Relaxed structures from a DFT study of interstitial Mo in GaAlSb2 (P-4m2)

They can include metastable forms and reference structures, such as a clean host or a free molecule. Learned potentials proposed many of the starting structures, and made any amorphous part.

A periodic cell (Al12Ga12MoSb24, charge +1, atomic moments summing to 0.8 μB), relaxed in r2SCAN+rVV10:
49
Lattice="-4.3383 -8.6766 -6.1288 4.3383 -8.6766 6.1288 -8.6766 4.3383 6.1288" pbc="T T T"
Al -6.526 -6.497 -3.092
Sb -2.126 -13.015 -1.506
Sb -6.506 -8.651 -1.542
Sb -2.173 -8.662 -1.533
Sb -6.507 -4.336 -1.545
Sb -2.186 -4.324 -1.538
Ga -4.336 -13.014 0.011
Ga -8.669 -8.626 -0.012
Ga -4.346 -8.647 -0.008
Ga -8.664 -4.3 -0.005
Ga -4.35 -4.326 -0.003
Ga 0.021 -12.835 0.076
Sb -0.006 -15.077 1.491
Sb -4.358 -10.818 1.507
Sb -8.682 -6.473 1.498
Sb -4.35 -6.493 1.52
Sb -0.021 -6.432 1.535
Sb -8.661 -2.168 1.537
Sb -4.343 -2.163 1.52
Sb 0.004 -2.131 1.541
Sb -0.018 -10.711 1.576
Al -6.544 -10.874 3.03
Al -6.533 -6.507 3.045
Al 2.154 -6.544 3.047
Al -10.837 -2.159 3.045
Al -2.215 -10.83 3.085
Al -10.809 -6.496 3.062
Al -2.195 -6.487 3.07
Al -6.491 -2.178 3.08
Al -2.184 -2.14 3.066
Sb -6.49 -13.03 4.572
Mo -8.699 -10.842 4.628
Sb -6.542 -8.683 4.601
Sb -2.208 -8.657 4.602
Sb 2.08 -8.666 4.62
Sb -6.505 -4.349 4.607
Sb -2.154 -4.315 4.592
Sb -6.512 -0.001 4.605
Ga -4.364 -8.701 6.142
Ga 4.321 -8.698 6.104
Ga -4.325 -4.356 6.121
Ga -8.676 -4.248 6.117
Ga -8.685 0.058 6.112
Ga -0.077 -8.65 6.182
Sb -4.364 -6.514 7.628
Sb -4.382 -2.152 7.612
Sb -0.035 -6.483 7.668
Al -6.491 -6.486 9.2
Al -2.218 -6.528 9.177

A periodic cell (Al24Ga24MoSb48, charge +2, atomic moments summing to 1.6 μB), relaxed in r2SCAN+rVV10 with forces of up to 0.11 eV/Å left:
97
Lattice="8.6766 0 -12.2576 4.3383 13.0149 -6.1288 8.6766 4.3383 12.2576" pbc="T T T"
Sb 10.85 8.685 -13.781
Sb 10.825 13.018 -13.771
Sb 15.196 13.043 -13.734
Ga 8.699 4.354 -12.287
Ga 13.024 8.679 -12.261
Ga 12.974 13.018 -12.246
Sb 8.701 2.16 -10.745
Sb 8.672 6.504 -10.744
Sb 13.026 6.506 -10.73
Sb 8.659 10.85 -10.736
Sb 13.023 10.843 -10.733
Sb 17.346 15.197 -10.732
Al 6.507 2.153 -9.179
Al 10.844 6.543 -9.212
Al 6.499 10.834 -9.179
Al 10.836 10.834 -9.211
Al 15.183 10.855 -9.183
Al 10.844 2.217 -9.093
Sb 6.511 4.335 -7.661
Sb 6.509 8.656 -7.678
Sb 15.182 8.682 -7.654
Sb 10.925 13.027 -7.695
Sb 15.187 13.025 -7.654
Sb 10.853 4.404 -7.63
Sb 10.855 8.693 -7.639
Sb 6.511 13.033 -7.627
Ga 8.659 8.657 -6.153
Ga 8.799 12.989 -6.177
Ga 8.67 4.349 -6.127
Ga 13.035 4.35 -6.118
Ga 13.028 8.685 -6.121
Ga 13.051 13.021 -6.095
Ga 17.343 13.015 -6.128
Sb 4.328 2.166 -4.619
Sb 8.689 2.177 -4.612
Sb 4.33 6.506 -4.618
Sb 8.677 6.513 -4.595
Sb 13.013 6.514 -4.603
Sb 4.315 10.827 -4.62
Sb 8.679 10.841 -4.613
Sb 13.008 10.844 -4.598
Sb 17.331 10.843 -4.619
Mo 6.481 13.05 -4.62
Sb 12.995 15.193 -4.599
Sb 17.343 15.18 -4.611
Al 6.502 2.204 -3.089
Al 10.845 2.18 -3.055
Al 6.495 6.517 -3.071
Al 10.848 6.519 -3.062
Al 15.191 6.541 -3.084
Al 15.179 10.85 -3.058
Al 19.504 10.878 -3.092
Al 15.172 15.191 -3.064
Al 6.49 10.871 -3.036
Al 10.854 10.877 -3.037
Al 10.83 15.172 -3.048
Al 19.494 15.206 -3.044
Sb 15.107 4.347 -1.573
Sb 2.169 4.368 -1.555
Sb 6.519 4.347 -1.516
Sb 10.841 4.35 -1.524
Sb 6.521 8.689 -1.527
Sb 10.841 8.688 -1.533
Sb 15.183 8.677 -1.515
Sb 10.873 13.028 -1.503
Sb 15.178 13.021 -1.534
Ga 17.232 4.307 -0.057
Ga 8.685 4.349 0.014
Ga 12.982 4.344 0.024
Ga 4.322 4.364 -0.031
Ga 8.692 8.688 0.004
Ga 13.007 8.69 -0.01
Ga 8.735 13.022 0.027
Ga 13.04 13.025 0.015
Ga 17.34 13.019 -0.013
Sb 4.301 2.162 1.508
Sb 8.689 6.517 1.52
Sb 13.028 6.521 1.513
Sb 8.67 10.847 1.528
Sb 13.003 10.847 1.515
Sb 13.016 15.2 1.52
Al 15.174 10.828 3.041
Al 10.848 15.166 3.048
Al 6.521 6.521 3.061
Al 10.856 6.518 3.058
Al 10.843 10.854 3.062
Sb 6.495 4.345 4.587
Sb 10.834 4.346 4.589
Sb 10.833 8.682 4.591
Sb 10.832 13.02 4.607
Ga 8.666 4.336 6.104
Ga 12.987 4.34 6.122
Ga 8.672 8.679 6.121
Ga 12.999 8.675 6.106
Ga 13.026 12.986 6.083
Sb 8.674 6.496 7.633
Al 10.838 6.54 9.187

A periodic cell (Al24Ga24MoSb48), relaxed in r2SCAN+rVV10:
97
Lattice="8.6766 0 -12.2576 4.3383 13.0149 -6.1288 8.6766 4.3383 12.2576" pbc="T T T"
Sb 10.844 8.689 -13.791
Sb 10.822 13.02 -13.78
Sb 15.185 13.025 -13.796
Ga 13.009 8.685 -12.259
Ga 12.997 13.021 -12.282
Sb 8.677 2.21 -10.727
Sb 8.677 6.513 -10.745
Sb 13.008 6.513 -10.742
Sb 8.671 10.84 -10.741
Sb 13.003 10.861 -10.74
Sb 17.351 15.189 -10.737
Al 10.846 2.177 -9.207
Al 10.842 6.498 -9.197
Al 10.834 10.846 -9.194
Al 15.175 10.857 -9.203
Sb 6.507 4.335 -7.662
Sb 10.844 4.329 -7.653
Sb 6.502 8.663 -7.678
Sb 10.843 8.67 -7.66
Sb 15.168 8.682 -7.668
Sb 6.489 13.018 -7.72
Sb 15.172 13.022 -7.655
Sb 10.825 13.02 -7.647
Ga 8.658 8.66 -6.158
Ga 8.674 4.334 -6.132
Ga 13.016 4.34 -6.136
Ga 13.009 8.674 -6.13
Ga 8.663 13.017 -6.148
Ga 13.005 13.018 -6.124
Ga 17.345 13.019 -6.136
Mo 6.503 13.022 -4.651
Sb 4.33 2.182 -4.616
Sb 8.669 2.164 -4.609
Sb 4.338 6.513 -4.62
Sb 8.671 6.506 -4.614
Sb 13.017 6.504 -4.606
Sb 4.337 10.815 -4.595
Sb 8.659 10.809 -4.606
Sb 13.001 10.845 -4.609
Sb 17.339 10.848 -4.622
Sb 13.005 15.191 -4.609
Sb 17.346 15.184 -4.607
Al 6.494 2.178 -3.07
Al 10.84 2.173 -3.07
Al 6.503 6.524 -3.071
Al 10.841 6.518 -3.074
Al 15.189 6.517 -3.066
Al 15.174 10.849 -3.075
Al 6.503 10.852 -3.071
Al 10.829 10.862 -3.069
Al 19.514 10.872 -3.092
Al 10.835 15.177 -3.068
Al 15.175 15.19 -3.07
Al 19.516 15.204 -3.063
Sb 2.165 4.364 -1.553
Sb 10.843 4.346 -1.533
Sb 15.185 4.344 -1.515
Sb 6.507 4.351 -1.535
Sb 6.499 8.692 -1.527
Sb 10.84 8.686 -1.534
Sb 15.184 8.685 -1.529
Sb 10.857 13.019 -1.53
Sb 15.179 13.017 -1.537
Ga 8.674 4.343 -0.007
Ga 13.006 4.34 0.005
Ga 17.342 4.34 -0.006
Ga 4.322 4.362 -0.032
Ga 8.672 8.682 -0.009
Ga 13.01 8.677 -0.011
Ga 17.366 8.695 -0.026
Ga 8.694 13.023 -0.016
Ga 13.023 13.014 -0.004
Ga 17.35 13.016 -0.016
Sb 4.329 2.212 1.519
Sb 8.674 6.513 1.514
Sb 13.011 6.513 1.52
Sb 13.004 10.844 1.513
Sb 8.667 10.855 1.511
Sb 13.008 15.184 1.512
Al 15.178 10.831 3.042
Al 6.503 6.508 3.053
Al 10.84 6.514 3.057
Al 15.181 6.498 3.063
Al 10.835 10.852 3.054
Al 10.847 15.184 3.064
Al 15.176 15.166 3.052
Sb 6.505 4.338 4.594
Sb 10.841 4.345 4.596
Sb 10.837 8.684 4.593
Sb 10.84 13.015 4.6
Ga 8.673 4.34 6.119
Ga 12.995 4.34 6.136
Ga 8.664 8.681 6.109
Ga 13.01 8.683 6.111
Ga 13.025 13.01 6.104
Sb 8.67 6.516 7.636
Al 10.837 6.534 9.18

A periodic cell (Al24Ga24MoSb48, charge +1, atomic moments summing to 0.8 μB), relaxed in r2SCAN+rVV10 with forces of up to 0.12 eV/Å left:
97
Lattice="8.6766 0 -12.2576 4.3383 13.0149 -6.1288 8.6766 4.3383 12.2576" pbc="T T T"
Sb 10.839 8.689 -13.78
Sb 10.811 13.021 -13.774
Sb 15.18 13.018 -13.765
Ga 13.019 8.679 -12.273
Ga 12.971 13.017 -12.266
Sb 8.654 2.227 -10.735
Sb 8.675 6.516 -10.735
Sb 13.014 6.514 -10.738
Sb 8.66 10.849 -10.729
Sb 13.018 10.845 -10.745
Sb 17.349 15.192 -10.735
Al 10.817 2.167 -9.192
Al 10.845 6.512 -9.196
Al 6.499 10.836 -9.174
Al 10.84 10.819 -9.212
Al 15.18 10.852 -9.191
Sb 6.502 4.332 -7.654
Sb 10.862 4.337 -7.662
Sb 6.498 8.655 -7.675
Sb 15.179 8.681 -7.653
Sb 10.91 13.015 -7.702
Sb 15.182 13.022 -7.654
Sb 10.835 8.675 -7.639
Sb 6.524 13.022 -7.628
Ga 8.783 13.033 -6.195
Ga 8.682 4.341 -6.149
Ga 13.024 4.342 -6.129
Ga 8.642 8.671 -6.143
Ga 13.014 8.675 -6.127
Ga 13.033 13.021 -6.107
Ga 17.346 13.015 -6.13
Mo 6.493 13.018 -4.651
Sb 4.323 2.174 -4.602
Sb 8.682 2.176 -4.62
Sb 4.333 6.503 -4.613
Sb 8.675 6.507 -4.614
Sb 13.016 6.507 -4.603
Sb 4.313 10.79 -4.602
Sb 12.991 10.845 -4.607
Sb 17.334 10.849 -4.614
Sb 8.645 10.875 -4.629
Sb 13 15.199 -4.606
Sb 17.342 15.181 -4.606
Al 2.161 2.189 -3.05
Al 6.505 2.196 -3.086
Al 10.842 2.174 -3.066
Al 6.504 6.509 -3.075
Al 10.843 6.519 -3.072
Al 15.191 6.524 -3.07
Al 10.823 10.879 -3.062
Al 15.167 10.854 -3.069
Al 19.508 10.877 -3.087
Al 10.835 15.175 -3.059
Al 15.172 15.189 -3.064
Al 6.461 10.851 -3.048
Al 19.497 15.203 -3.049
Sb 6.509 4.345 -1.522
Sb 10.851 4.348 -1.533
Sb 15.172 4.341 -1.536
Sb 2.163 4.369 -1.549
Sb 6.522 8.678 -1.532
Sb 10.834 8.693 -1.541
Sb 15.177 8.686 -1.53
Sb 10.863 13.026 -1.513
Sb 15.178 13.02 -1.528
Ga 8.685 4.348 -0.005
Ga 13.007 4.34 0.013
Ga 17.276 4.336 0.035
Ga 4.315 4.362 -0.028
Ga 8.684 8.681 0.001
Ga 13.004 8.687 -0.016
Ga 17.361 8.719 -0.035
Ga 8.706 13.024 -0.001
Ga 13.03 13.02 0.015
Ga 17.342 13.02 -0.003
Sb 4.325 2.169 1.497
Sb 8.676 6.513 1.519
Sb 13.008 6.52 1.512
Sb 13.001 10.844 1.518
Sb 8.665 10.853 1.515
Sb 13.018 15.196 1.527
Al 15.173 10.824 3.045
Al 6.508 6.515 3.059
Al 10.843 6.513 3.06
Al 15.162 6.497 3.072
Al 10.834 10.847 3.058
Al 10.849 15.173 3.059
Sb 6.502 4.342 4.593
Sb 10.837 4.344 4.598
Sb 10.834 8.679 4.597
Sb 10.833 13.012 4.601
Ga 8.672 4.339 6.118
Ga 12.984 4.342 6.142
Ga 8.674 8.677 6.128
Ga 13 8.674 6.119
Ga 13.017 12.98 6.091
Sb 8.678 6.503 7.648

A periodic cell (Al24Ga24MoSb48, charge +1, atomic moments summing to 0.8 μB), relaxed in r2SCAN+rVV10:
97
Lattice="8.6766 0 -12.2576 4.3383 13.0149 -6.1288 8.6766 4.3383 12.2576" pbc="T T T"
Al 10.85 10.869 -15.318
Sb 10.844 8.694 -13.785
Sb 10.834 13.038 -13.781
Sb 15.172 13.016 -13.776
Ga 8.679 8.683 -12.26
Ga 13.018 8.688 -12.262
Ga 13.005 13.027 -12.255
Ga 8.674 4.322 -12.24
Sb 8.691 2.18 -10.712
Sb 8.671 6.514 -10.74
Sb 13.001 6.522 -10.74
Sb 8.669 10.854 -10.734
Sb 13.005 10.859 -10.736
Sb 17.346 15.162 -10.747
Al 6.517 2.182 -9.206
Al 10.858 2.172 -9.174
Al 6.531 6.515 -9.168
Al 10.841 6.508 -9.195
Al 10.841 10.847 -9.195
Al 15.174 10.845 -9.2
Al 15.192 15.173 -9.211
Sb 10.836 8.68 -7.65
Sb 10.832 13.016 -7.652
Sb 15.181 13.021 -7.656
Sb 6.501 4.341 -7.643
Sb 10.84 4.35 -7.641
Sb 6.504 8.692 -7.642
Sb 15.172 8.684 -7.645
Sb 6.506 13.018 -7.642
Ga 4.333 4.339 -6.122
Ga 8.676 4.341 -6.115
Ga 13.007 4.307 -6.122
Ga 4.335 8.679 -6.124
Ga 8.674 8.693 -6.125
Ga 13.005 8.725 -6.133
Ga 8.677 13.016 -6.114
Ga 13.005 13.039 -6.148
Ga 17.338 13.027 -6.128
Sb 4.327 2.177 -4.6
Sb 8.668 2.178 -4.593
Sb 4.328 6.514 -4.604
Sb 8.659 6.533 -4.6
Sb 12.999 6.523 -4.628
Sb 4.339 10.849 -4.598
Sb 8.684 10.851 -4.589
Sb 13.011 10.881 -4.616
Sb 17.345 10.862 -4.597
Sb 13.001 15.192 -4.597
Sb 17.343 15.212 -4.6
Al 6.495 2.167 -3.061
Al 6.493 6.51 -3.056
Al 10.833 6.46 -3.094
Al 15.165 6.471 -3.083
Al 6.511 10.85 -3.061
Al 10.867 10.828 -3.069
Al 15.16 10.835 -3.075
Al 19.515 10.857 -3.062
Al 10.832 15.177 -3.056
Al 15.165 15.199 -3.059
Sb 2.152 4.348 -1.525
Sb 6.481 4.34 -1.521
Sb 10.761 4.33 -1.535
Sb 15.234 4.325 -1.528
Mo 12.998 6.494 -1.497
Sb 10.886 8.647 -1.5
Sb 6.515 8.684 -1.524
Sb 15.15 8.659 -1.504
Sb 10.843 12.999 -1.522
Sb 15.191 13.013 -1.534
Ga 0.029 0.015 0.037
Ga 4.317 4.342 0.009
Ga 12.994 4.301 -0.034
Ga 8.616 4.355 0.04
Ga 8.678 8.651 0.01
Ga 8.668 12.991 -0.012
Ga 13.019 13.069 -0.021
Ga 13.025 8.813 0.095
Sb 4.332 2.178 1.53
Sb 13.005 6.564 1.51
Sb 8.672 10.836 1.518
Sb 13.012 15.22 1.524
Sb 8.646 6.515 1.55
Sb 13.011 10.955 1.578
Al 10.825 6.507 3.05
Al 10.826 15.174 3.041
Al 6.471 6.51 3.08
Al 10.814 10.851 3.085
Al 15.179 15.191 3.067
Sb 6.495 4.339 4.613
Sb 10.838 4.352 4.613
Sb 10.848 8.672 4.601
Sb 10.836 13.029 4.616
Ga 13.009 4.345 6.132
Ga 8.664 4.374 6.132
Ga 8.673 8.698 6.121
Sb 8.661 6.548 7.662
Al 10.837 6.51 9.202

A periodic cell (Al12Ga12MoSb24, charge +2, net moment 2 μB), relaxed in HSE06 with forces of up to 0.11 eV/Å left:
49
Lattice="-4.3383 -8.6766 -6.1288 4.3383 -8.6766 6.1288 -8.6766 4.3383 6.1288" pbc="T T T"
Al -6.492 -6.586 -3.086
Al -2.22 -10.899 -3.016
Al -2.127 -6.429 -2.985
Sb -2.162 -8.654 -1.555
Sb -6.425 -4.373 -1.613
Sb -2.145 -13.052 -1.499
Sb -6.546 -8.693 -1.513
Sb -2.164 -4.278 -1.492
Ga -8.585 -4.389 -0.139
Ga -4.371 -8.715 -0.026
Ga -4.339 -4.372 0.027
Ga -0.064 -0.091 -0.045
Sb 0.075 -15.22 1.528
Sb -4.327 -10.873 1.501
Sb 0.007 -10.867 1.506
Sb -4.348 -6.552 1.5
Sb -8.727 -6.507 1.504
Sb -0.009 -6.543 1.521
Mo -10.866 -4.344 1.502
Sb -8.708 -2.234 1.474
Sb -4.359 -2.199 1.522
Sb -0.034 -2.225 1.556
Al -6.491 -10.822 3.04
Al -2.165 -10.841 3.034
Al -6.516 -6.487 3.043
Al -2.185 -6.538 3.053
Al -6.531 -2.226 3.061
Al -2.224 -2.178 3.107
Sb -6.511 -13.017 4.566
Sb -6.504 -8.669 4.553
Sb -2.165 -8.701 4.589
Sb 2.127 -8.674 4.579
Sb -6.471 -4.361 4.599
Sb -2.161 -4.373 4.581
Sb -6.529 -0.038 4.562
Ga -8.62 -8.688 6.106
Ga -4.352 -8.696 6.083
Ga -0.024 -8.703 6.144
Ga -8.626 -4.36 6.109
Ga -4.303 -4.377 6.129
Ga -0.007 -4.36 6.118
Ga -8.647 -0.048 6.118
Ga -4.4 -0.045 6.112
Sb -4.315 -6.549 7.647
Sb 0.018 -6.523 7.639
Sb -4.332 -2.201 7.648
Al -6.488 -6.501 9.163
Al -2.15 -6.55 9.186
Al -6.498 -2.163 9.171

A periodic cell (Al12Ga12MoSb24, charge +1, net moment 1 μB), relaxed in HSE06 with forces of up to 0.12 eV/Å left:
49
Lattice="-4.3383 -8.6766 -6.1288 4.3383 -8.6766 6.1288 -8.6766 4.3383 6.1288" pbc="T T T"
Al -6.504 -6.577 -3.086
Al -2.214 -10.881 -3.039
Sb -6.463 -4.378 -1.59
Sb -2.146 -13.043 -1.517
Sb -6.541 -8.7 -1.52
Sb -2.162 -8.677 -1.547
Sb -2.163 -4.356 -1.535
Ga -8.599 -4.339 -0.06
Ga -4.364 -8.714 -0.027
Ga -4.331 -4.373 -0.001
Ga -0.072 -0.049 0.003
Sb 0.031 -15.187 1.518
Sb -4.334 -10.874 1.51
Sb 0.009 -10.857 1.514
Sb -8.726 -6.512 1.507
Sb -4.347 -6.546 1.5
Sb 0.003 -6.535 1.514
Mo -10.857 -4.359 1.468
Sb -8.671 -2.174 1.477
Sb -4.342 -2.203 1.514
Sb -0.02 -2.221 1.537
Al -2.168 -10.852 3.044
Al -6.523 -6.493 3.036
Al -2.175 -6.534 3.044
Al -6.49 -10.856 3.069
Al -10.812 -2.17 3.057
Al -6.511 -2.22 3.054
Al -2.197 -2.181 3.086
Sb -6.518 -13.043 4.601
Sb -6.509 -8.673 4.555
Sb -2.163 -8.694 4.584
Sb 2.143 -8.695 4.582
Sb -6.477 -4.361 4.595
Sb -2.162 -4.37 4.581
Sb -6.52 -0.045 4.572
Ga -8.633 -8.674 6.112
Ga -4.35 -8.668 6.08
Ga -0.015 -8.701 6.138
Ga -8.636 -4.356 6.111
Ga -4.309 -4.364 6.133
Ga 0.002 -4.36 6.116
Ga -8.664 -0.037 6.108
Ga -4.387 -0.032 6.124
Sb 0.001 -6.525 7.642
Sb -4.322 -6.534 7.653
Sb -4.325 -2.194 7.657
Al -2.158 -6.551 9.199
Al -6.493 -6.534 9.182
Al -6.497 -2.176 9.182

A periodic cell (Al12Ga12MoSb24), relaxed in HSE06:
49
Lattice="-4.3383 -8.6766 -6.1288 4.3383 -8.6766 6.1288 -8.6766 4.3383 6.1288" pbc="T T T"
Ga -4.344 -8.674 -6.121
Al -2.176 -10.841 -3.053
Al -6.499 -6.528 -3.053
Sb -2.165 -13.002 -1.517
Sb -6.523 -8.678 -1.521
Sb -2.156 -8.657 -1.544
Sb -6.516 -4.349 -1.519
Sb -2.163 -4.347 -1.517
Ga -4.332 -13.018 0.013
Ga -4.342 -8.682 -0.02
Ga -8.693 -4.344 -0.025
Ga -4.334 -4.346 0.014
Sb 0.021 -15.149 1.549
Sb -4.332 -10.84 1.524
Sb 0.009 -10.846 1.533
Sb -8.708 -6.538 1.535
Sb -4.343 -6.52 1.524
Sb 0.008 -6.512 1.523
Mo -10.849 -4.337 1.479
Sb -4.339 -2.18 1.536
Sb 0.001 -2.187 1.547
Sb -8.685 -2.145 1.514
Al -6.504 -10.83 3.06
Al -2.169 -10.845 3.073
Al -6.524 -6.487 3.054
Al -2.166 -6.511 3.062
Al -10.828 -2.159 3.062
Al -6.521 -2.2 3.063
Al -2.168 -2.159 3.084
Sb -6.542 -13.021 4.537
Sb -6.516 -8.664 4.572
Sb -2.159 -8.676 4.602
Sb 2.175 -8.678 4.608
Sb -6.487 -4.345 4.607
Sb -2.16 -4.341 4.597
Sb -6.516 -0.022 4.576
Ga -8.656 -8.668 6.12
Ga -4.358 -8.672 6.097
Ga 0.004 -8.686 6.141
Ga -8.653 -4.343 6.128
Ga -4.316 -4.347 6.144
Ga -8.659 0.001 6.126
Ga -4.373 -0.006 6.113
Sb -4.337 -2.166 7.649
Sb -4.329 -6.526 7.652
Sb 0.01 -6.518 7.658
Al -6.49 -6.52 9.202
Al -2.158 -6.536 9.19
Al -6.498 -2.156 9.203

A periodic cell (Al12Ga12MoSb24, charge -1, net moment 1 μB), relaxed in HSE06:
49
Lattice="-4.3383 -8.6766 -6.1288 4.3383 -8.6766 6.1288 -8.6766 4.3383 6.1288" pbc="T T T"
Al -2.177 -10.788 -3.033
Al -6.486 -6.533 -3.048
Sb -2.157 -12.979 -1.523
Sb -6.501 -8.677 -1.499
Sb -2.145 -8.667 -1.483
Sb -6.514 -4.351 -1.508
Sb -2.154 -4.382 -1.517
Ga -8.714 -4.341 -0.065
Ga -4.321 -13.021 0.014
Ga -4.318 -8.671 0.029
Ga -4.322 -4.343 0.023
Ga 0.012 -8.67 0.062
Mo -10.85 -4.343 1.411
Sb -4.339 -10.849 1.534
Sb -8.727 -6.533 1.53
Sb -8.704 -2.15 1.509
Sb -4.336 -2.179 1.549
Sb 0.008 -2.175 1.549
Sb 0.027 -15.155 1.551
Sb 0.023 -10.862 1.557
Sb -4.362 -6.495 1.559
Sb 0.023 -6.483 1.553
Al -6.525 -10.842 3.026
Al -2.17 -10.853 3.078
Al -6.558 -6.475 3.066
Al -2.165 -6.498 3.071
Al -10.832 -2.222 3.08
Al -6.544 -2.196 3.057
Al -2.152 -2.151 3.091
Sb -6.531 -13.028 4.47
Sb -6.527 -8.678 4.553
Sb -2.15 -8.674 4.599
Sb 2.198 -8.688 4.593
Sb -6.519 -4.333 4.62
Sb -2.164 -4.335 4.61
Sb -6.526 -0.008 4.559
Ga -8.653 -13.011 6.102
Ga -8.655 -8.675 6.13
Ga -4.366 -8.694 6.08
Ga 0.026 -8.697 6.134
Ga -4.337 -4.347 6.135
Ga -8.655 0.016 6.138
Ga -4.379 0.013 6.097
Sb -4.343 -6.541 7.621
Sb 0.025 -6.53 7.649
Sb -4.356 -2.155 7.622
Al -2.167 -6.535 9.143
Al -6.478 -6.548 9.214
Al -6.487 -2.144 9.218

A periodic cell (Al12Ga12MoSb24, charge +4, net moment 2 μB), relaxed in HSE06:
49
Lattice="-4.3383 -8.6766 -6.1288 4.3383 -8.6766 6.1288 -8.6766 4.3383 6.1288" pbc="T T T"
Mo -4.369 -8.644 -3.169
Al -6.539 -6.448 -3.11
Sb -2.179 -13.011 -1.566
Sb -2.202 -4.308 -1.572
Sb -6.511 -8.652 -1.471
Sb -2.13 -8.664 -1.5
Sb -6.481 -4.325 -1.549
Ga -4.323 -12.998 -0.022
Ga -8.647 -4.299 -0.041
Ga -4.332 -4.307 -0.019
Ga -4.273 -8.658 0.096
Sb 0.017 -15.085 1.455
Sb -4.32 -10.866 1.517
Sb -4.321 -6.452 1.506
Sb 0.009 -6.519 1.54
Sb -8.626 -6.432 1.516
Sb -8.645 -2.155 1.49
Sb 0.024 -2.244 1.458
Sb -4.323 -2.129 1.48
Sb 0.011 -10.843 1.562
Al -6.491 -10.825 3.041
Al -10.811 -6.527 3.002
Al -6.473 -6.504 3.05
Al -6.483 -2.156 3.026
Al -10.781 -2.147 3.037
Al -2.171 -10.819 3.06
Al -2.169 -6.505 3.05
Al -2.211 -2.161 3.052
Sb -6.434 -4.321 4.54
Sb -6.467 0.043 4.525
Sb -6.469 -12.99 4.583
Sb -6.425 -8.674 4.568
Sb -2.157 -8.66 4.583
Sb 2.164 -8.655 4.585
Sb -2.124 -4.322 4.564
Ga -8.635 -8.458 5.934
Ga -8.669 -0.192 5.95
Ga -4.296 -8.648 6.128
Ga -0.004 -8.649 6.093
Ga -4.291 -4.333 6.082
Ga -8.482 -4.355 6.158
Ga -4.474 0.033 6.233
Sb -4.3 -6.478 7.614
Sb 0.004 -6.493 7.613
Sb -4.286 -2.186 7.617
Al -2.158 -6.455 9.148
Al -6.445 -2.159 9.147
Al -6.437 -6.475 9.153
Ga -4.315 -4.351 12.151

A periodic cell (Al12Ga12MoSb24, charge -2), relaxed in HSE06:
49
Lattice="-4.3383 -8.6766 -6.1288 4.3383 -8.6766 6.1288 -8.6766 4.3383 6.1288" pbc="T T T"
Al -6.4 -6.565 -3.124
Al -2.146 -7.103 -2.968
Al -2.205 -10.208 -2.931
Sb -2.135 -12.729 -1.615
Sb -2.104 -4.596 -1.635
Sb -6.442 -4.383 -1.573
Sb -6.463 -8.68 -1.518
Sb -2.18 -8.631 -0.841
Ga -8.637 -4.378 -0.151
Ga -4.269 -13.005 -0.043
Ga -0.023 -13.012 -0.023
Ga -4.233 -4.368 -0.043
Ga -4.501 -8.659 0.297
Ga 0.133 -8.641 0.345
Mo -10.847 -4.358 1.157
Sb 0.129 -15.173 1.513
Sb -8.837 -6.531 1.504
Sb -8.767 -2.199 1.459
Sb -4.314 -2.202 1.513
Sb 0.079 -2.172 1.506
Sb -4.39 -10.917 1.617
Sb 0.091 -10.925 1.628
Sb 0.054 -6.374 1.639
Sb -4.453 -6.41 1.655
Al -6.579 -2.224 2.977
Al -2.095 -2.144 3.032
Al -6.595 -10.865 3.051
Al -2.151 -10.85 3.072
Al -2.187 -6.483 3.082
Al -6.7 -6.44 3.077
Al 2.221 -6.34 3.143
Sb -6.54 -13.077 4.405
Sb -6.561 -8.669 4.535
Sb 2.185 -8.673 4.506
Sb -6.518 -0.036 4.494
Sb -2.149 -8.674 4.589
Sb -6.607 -4.309 4.644
Sb -2.168 -4.308 4.606
Ga -4.373 0.031 6.049
Ga -4.385 -8.729 6.057
Ga 0.049 -8.707 6.098
Ga 4.278 -8.688 6.052
Ga -4.373 -4.341 6.107
Ga -8.667 0.024 6.074
Sb -4.338 -6.556 7.578
Sb 0.075 -6.534 7.603
Sb -4.384 -2.137 7.591
Al -2.14 -6.563 9.074
Al -6.413 -6.647 9.261

A periodic cell (Al12Ga12MoSb24, charge +6), relaxed in HSE06:
49
Lattice="-4.3383 -8.6766 -6.1288 4.3383 -8.6766 6.1288 -8.6766 4.3383 6.1288" pbc="T T T"
Mo -4.356 -8.656 -3.116
Al -6.579 -6.39 -3.096
Sb -2.201 -8.66 -1.563
Sb -2.223 -13.025 -1.54
Sb -6.47 -8.621 -1.524
Sb -6.488 -4.298 -1.517
Sb -2.233 -4.285 -1.52
Ga -8.67 -4.304 -0.039
Ga -4.36 -4.301 0.024
Ga -4.322 -8.665 0.168
Sb 0.018 -15.16 1.498
Sb -4.336 -10.88 1.532
Sb -8.638 -6.44 1.494
Sb -4.351 -6.443 1.536
Sb -8.642 -2.164 1.48
Sb -0.031 -2.156 1.496
Sb -4.37 -2.11 1.493
Sb -0.021 -10.864 1.61
Sb -0.021 -6.468 1.594
Al -10.784 -6.567 3.022
Al -6.516 -2.17 3.048
Al -10.741 -2.073 3.044
Al -6.511 -10.821 3.05
Al -2.205 -10.799 3.09
Al -6.516 -6.547 3.073
Al -2.205 -6.5 3.084
Al -2.269 -2.215 3.064
Sb -6.474 -4.343 4.532
Sb -6.479 0.049 4.504
Sb -6.465 -12.995 4.57
Sb -6.441 -8.7 4.6
Sb -2.187 -8.65 4.604
Sb 2.112 -8.652 4.587
Sb -2.166 -4.329 4.608
Ga -8.661 -8.404 5.914
Ga -8.663 -0.235 5.92
Ga -4.316 -8.641 6.146
Ga -0.039 -8.642 6.104
Ga -4.338 -4.355 6.106
Ga -0.022 -4.322 6.127
Ga -8.372 -4.335 6.308
Ga -4.58 -0.008 6.294
Sb -4.329 -6.486 7.628
Sb -0.01 -6.494 7.611
Sb -4.3 -2.218 7.633
Al -2.176 -6.448 9.137
Al -6.448 -6.475 9.17
Al -6.455 -2.155 9.162
Ga -4.334 -4.326 12.067
